Calculated properties

Within GGA-PBE, the (110) surface of MnNiAl2 (space group P4/mmm) (5.9 Å film) is found to have a mean NN distance of 2.486 Å, a film thickness t from the outermost nuclear positions of 4.174 Å and a smallest interatomic separation of 2.422 Å.
A two-dimensional crystal of I-copper tungsten sulfide (3-layer) was studied in GGA-PBE, where its E_vac − E_CBM equals 4.2 eV.
The (010) face of Ga2InP2As (space group Imm2, No. 44) (d_slab = 18.0 Å) was studied in HSE06@PBE, where its computed band-gap energy equals 1.2 eV.
Within GGA-PBE, the (110) face of zinc-blende ZnSe (space group F-43m, No. 216) (d_slab = 13.9 Å) is found to have a computed band-gap energy of 1.8 eV. As measured, bulk ZnSe (F-43m) has a band gap of 2.69 eV (bulk, UV-Vis absorption).
ordered Sc0.6Ga0.4N (space group C2/m, No. 12) was studied in GGA-PBE, where its hole effective mass mh* harmonically averaged over directions equals 0.460 m_e.
Within GGA-PBE, a Zr_Al center (6-fold site) in InAlO3 (space group P1, No. 1) (1/6 substitution) is found to have a unit-cell edge length a of 3.175 Å, a lattice parameter b of 6.348 Å, a unit-cell parameter c of 6.730 Å, an avg. dopant–NN distance (6 neighbors) of 2.153 Å and a volumetric strain based on volume per atom of 5.518 %.
A (110) slab of TiFe (≈8 Å thick, Fe → Ru substitution at the outermost Fe sites) was studied in r²SCAN, where its computed band-gap energy equals 0.0 eV.
Within vdW-DF-cx, the (100) face of NaZnAs (space group P4/nmm, No. 129) (d_slab = 4.1 Å) is found to have an E_vac − E_CBM of 2.5 eV.